DFT results

At the optB88-vdW//r2SCAN+rVV10 level, the reaction MoO2Cl2 → MoO2Cl* + Cl* at a full inhibitor layer of butyl(dimethylamino)dimethylsilane (bound by SiMe2(nBu)(NMe2) → SiC8H20N* + ½ H2; 2.0 per nm²) on Mo(110) (clean surface) (1.54 nm² cell) (remark: not checked against measurements; the inhibitors move aside, over an unknown barrier) shows a reaction energy from the separated reactants to the adsorbed products of -3.88 eV. At the RPBE//r2SCAN+rVV10 level, the reaction Mo(MeCp)(CO)2(NO) → Mo(MeCp)(CO)(NO)* + CO* (Mo(MeCp)(CO)2(NO) = dicarbonyl(methylcyclopentadienyl)(nitrosyl)molybdenum) on Ru(0001) (clean surface) (1.01 nm² cell) (remark: not checked against measurements) shows a reaction energy to the adsorbed products relative to the separated reactants (annealed surface) of -2.20 eV. At the HSE06-D3(BJ)//r2SCAN+rVV10 level, the reaction O-H* + Hf(MeCp)2Me(OMe) → O-Hf(MeCp)2(OMe)* + CH4 (Hf(MeCp)2Me(OMe) = methoxo(methyl)bis(methylcyclopentadienyl)hafnium) on a-SiO2 with an OH site density of 4.1 sites/nm² (1.45 nm² cell) (remark: not checked against measurements; one patch of a glass that a learned potential made; the reference surface relaxed to a lower form; the slab has a lower form) shows a reaction energy including product desorption, relative to the separated reactants of -2.94 eV. At the optB88-vdW//rev-vdW-DF2 level, the reaction Rh(CH3C(O)CHC(CH2)O)(acac)* → Rh(acac)* + CH3C(O)CHC(CH2)O* on Rh(111) precovered with 2.5 I per nm² (1.57 nm² cell, acac: acetylacetonate) (remark: this method puts whole depositions too far uphill) shows a reaction energy for separately adsorbed reactants and products of 0.51 eV. At the r2SCAN+rVV10//rev-vdW-DF2 level, the reaction TiCpCl3* → TiCl3* + (Cp)* on Al-terminated Al3Ti(110) (remark: this method puts whole depositions too far uphill; may include the slab's own magnetism) shows a reaction energy for separately adsorbed reactants and products of -0.23 eV.